Calculated properties

Calculations on a surface Ni atom (bonded to 4 Si, and to Mg of the adsorbate; level with the adsorbate-free surface's top heavy atom) beside intact adsorbed MgCp2 on pristine (010) facet of Pnma NiSi (smallest lattice constant b) (surface coverage 0.89 nm⁻²) with r2SCAN ΔSCF on r2SCAN+rVV10 geometries (remark: its lab check passed, but had no case like this; the thin slab distorts; the surface is metastable, as it has a lower form; partly dissociated, with a bond stretched by over 18%; at best metastable, as a reacted form is lower) yield a XPS chemical shift of Ni 2p3/2 from the substrate component of -0.69 eV, a Ni 2p3/2 XPS shift due to initial-state effects, measured from the substrate's own peak of -0.79 eV and a ΔBE_final(Ni 2p3/2) vs. substrate peak of 0.10 eV.